Relaxed structures from a DFT study of Mg on Ga's site next to a vacancy of As in GaAs (F-43m)

They can include metastable forms, forms that only their symmetry keeps from distorting, and reference structures, such as a clean host or a free molecule. Many lattices were held, and may come from another functional. Learned potentials proposed many of the starting structures, and made any amorphous part.

A supercell with the defect (107 As, 107 Ga and 1 Mg atoms), relaxed in r2SCAN:
215
Lattice="0 0 -17.0037 17.0042 0 0 0 -17.0043 0" pbc="T T T"
Ga 8.505 -14.177 -17.001
Ga 0.003 -11.345 -17.001
Ga 5.673 -11.325 -17
Ga 2.831 -8.502 -17.001
Ga 14.176 -8.505 -17.001
Ga 0.024 -5.666 -16.969
Ga 11.325 -5.673 -17
Ga 8.502 -2.831 -17.001
Ga 5.665 -0.025 -16.97
Ga 11.345 -0.003 -17.001
Ga 2.817 -14.151 -16.945
Ga 14.151 -2.817 -16.944
As 1.433 -15.627 -15.622
As 7.084 -15.587 -15.582
As 12.773 -15.598 -15.593
As 9.923 -12.757 -15.588
As 15.597 -12.773 -15.593
As 4.268 -12.735 -15.579
As 1.417 -9.92 -15.586
As 7.086 -9.91 -15.586
As 12.756 -9.924 -15.588
As 4.24 -7.072 -15.592
As 9.91 -7.086 -15.586
As 15.587 -7.085 -15.582
As 12.735 -4.268 -15.579
As 1.422 -4.167 -15.646
As 7.072 -4.24 -15.592
As 4.166 -1.423 -15.648
As 9.92 -1.417 -15.586
As 15.626 -1.433 -15.621
Ga 2.848 -16.965 -14.178
Ga 0.03 -14.212 -14.208
Ga 5.67 -14.168 -14.162
Ga 11.352 -14.181 -14.18
Ga 14.181 -11.352 -14.18
Ga 2.835 -11.334 -14.165
Ga 8.506 -11.335 -14.173
Ga 0.002 -8.502 -14.167
Ga 5.662 -8.491 -14.174
Ga 11.335 -8.506 -14.173
Ga 8.491 -5.662 -14.174
Ga 14.167 -5.67 -14.162
Ga 2.821 -5.618 -14.215
Ga 5.617 -2.821 -14.215
Ga 11.334 -2.835 -14.164
Ga 16.964 -2.848 -14.177
Ga 8.502 -0.002 -14.167
Ga 14.212 -0.03 -14.207
As 9.925 -15.589 -12.755
As 15.596 -15.596 -12.77
As 1.416 -12.765 -12.765
As 12.758 -12.758 -12.756
As 7.09 -12.749 -12.752
As 4.25 -9.911 -12.753
As 9.92 -9.92 -12.753
As 15.589 -9.925 -12.755
As 1.419 -7.061 -12.777
As 7.08 -7.08 -12.754
As 12.749 -7.09 -12.752
As 4.241 -4.241 -12.764
As 9.911 -4.25 -12.753
As 1.414 -1.414 -12.781
As 7.06 -1.419 -12.777
As 12.764 -1.416 -12.765
As 4.266 -15.585 -12.739
As 15.585 -4.266 -12.738
Ga 2.819 -2.819 -11.354
Ga 0.008 -0.008 -11.354
Ga 2.836 -14.168 -11.341
Ga 8.509 -14.17 -11.338
Ga 14.182 -14.182 -11.35
Ga 0.006 -11.346 -11.342
Ga 5.668 -11.331 -11.338
Ga 11.34 -11.34 -11.34
Ga 2.83 -8.486 -11.349
Ga 8.5 -8.5 -11.339
Ga 14.17 -8.509 -11.338
Ga -0.001 -5.677 -11.333
Ga 5.659 -5.659 -11.345
Ga 11.331 -5.668 -11.338
Ga 8.485 -2.83 -11.349
Ga 14.168 -2.836 -11.34
Ga 5.677 0.001 -11.333
Ga 11.345 -0.006 -11.342
As 1.416 -15.588 -9.926
As 7.091 -15.587 -9.917
As 12.759 -15.59 -9.921
As 4.251 -12.75 -9.919
As 9.922 -12.753 -9.919
As 15.59 -12.759 -9.921
As 1.419 -9.916 -9.924
As 7.085 -9.916 -9.919
As 12.753 -9.922 -9.919
As 4.248 -7.078 -9.921
As 9.916 -7.085 -9.919
As 15.587 -7.091 -9.916
As 12.75 -4.251 -9.919
As 1.418 -4.25 -9.925
As 7.078 -4.248 -9.921
As 4.249 -1.418 -9.926
As 9.916 -1.419 -9.924
As 15.588 -1.416 -9.926
Ga 2.837 -17.001 -8.516
Ga 0.003 -14.177 -8.502
Ga 5.672 -14.166 -8.505
Ga 11.341 -14.173 -8.506
Ga 2.836 -11.335 -8.5
Ga 8.504 -11.335 -8.504
Ga 14.173 -11.341 -8.506
Ga -0.001 -8.504 -8.5
Ga 5.665 -8.498 -8.505
Ga 11.335 -8.504 -8.504
Ga 2.831 -5.661 -8.505
Ga 8.498 -5.665 -8.505
Ga 14.166 -5.672 -8.504
Ga 5.661 -2.831 -8.505
Ga 11.335 -2.835 -8.499
Ga 17 -2.837 -8.516
Ga 8.504 0.001 -8.501
Ga 14.176 -0.003 -8.502
As 4.249 -15.588 -7.086
As 9.921 -15.588 -7.086
As 15.59 -15.59 -7.077
As 1.417 -12.76 -7.078
As 7.086 -12.751 -7.084
As 12.755 -12.755 -7.086
As 4.249 -9.915 -7.082
As 9.919 -9.919 -7.084
As 15.588 -9.921 -7.086
As 1.42 -7.081 -7.082
As 7.083 -7.083 -7.085
As 12.751 -7.086 -7.084
As 4.251 -4.251 -7.082
As 9.914 -4.249 -7.082
As 15.588 -4.25 -7.086
As 1.415 -1.415 -7.1
As 7.081 -1.42 -7.082
As 12.76 -1.417 -7.078
Ga 5.673 -16.99 -5.67
Ga 2.845 -14.175 -5.659
Ga 8.507 -14.168 -5.669
Ga 14.169 -14.169 -5.662
Ga 0.001 -11.334 -5.667
Ga 5.669 -11.333 -5.668
Ga 11.338 -11.338 -5.668
Ga 2.833 -8.5 -5.66
Ga 8.501 -8.501 -5.668
Ga 14.168 -8.507 -5.669
Ga 5.668 -5.668 -5.663
Ga 11.333 -5.669 -5.668
Ga 16.99 -5.673 -5.669
Ga 2.825 -2.826 -5.689
Ga 8.499 -2.833 -5.66
Ga 14.176 -2.845 -5.658
Ga 0.01 -0.011 -5.673
Ga 11.334 -0.001 -5.667
As 12.747 -15.59 -4.257
As 15.589 -12.747 -4.257
As 1.392 -15.595 -4.221
As 7.089 -15.588 -4.246
As 4.249 -12.751 -4.245
As 9.922 -12.754 -4.248
As 1.418 -9.919 -4.249
As 7.084 -9.916 -4.247
As 12.753 -9.922 -4.248
As 4.251 -7.081 -4.246
As 9.916 -7.084 -4.247
As 15.588 -7.089 -4.246
As 1.446 -4.258 -4.244
As 7.081 -4.251 -4.246
As 12.751 -4.249 -4.245
As 4.259 -1.447 -4.245
As 9.919 -1.418 -4.249
As 15.597 -1.393 -4.219
Ga 2.957 -16.918 -2.898
Ga 16.922 -2.956 -2.891
Ga 14.171 -16.954 -2.803
Ga 5.671 -14.168 -2.84
Ga 11.344 -14.17 -2.829
Ga 16.954 -14.17 -2.803
Ga 2.827 -11.338 -2.822
Ga 8.504 -11.336 -2.834
Ga 14.169 -11.344 -2.829
Ga 0.003 -8.507 -2.826
Ga 5.668 -8.497 -2.828
Ga 11.336 -8.504 -2.834
Ga 2.859 -5.669 -2.803
Ga 8.497 -5.668 -2.828
Ga 14.168 -5.672 -2.84
Ga 5.669 -2.86 -2.802
Ga 11.338 -2.827 -2.822
Ga 8.507 -0.003 -2.826
As 15.669 -15.669 -1.401
As 4.259 -15.57 -1.363
As 9.923 -15.589 -1.415
As 1.417 -12.76 -1.414
As 7.084 -12.754 -1.411
As 12.777 -12.778 -1.407
As 4.25 -9.917 -1.416
As 9.917 -9.917 -1.411
As 15.588 -9.923 -1.415
As 1.415 -7.083 -1.413
As 7.055 -7.055 -1.411
As 12.754 -7.085 -1.411
As 9.917 -4.25 -1.416
As 15.57 -4.26 -1.362
As 4.161 -4.161 -1.388
As 7.083 -1.415 -1.413
As 12.761 -1.417 -1.414
Ga 2.564 -2.567 -0.25
Mg 0.337 -0.339 -0.234
Ga 14.229 -14.229 -0.025
Ga 11.348 -11.349 -0.004
Ga 8.486 -8.487 -0.003
Ga 5.617 -5.617 0
